{"compound": "AuTa4C2P", "space_group": "P-6m2", "method": "HSE06", "calculated band gap Eg [eV]": 0.00}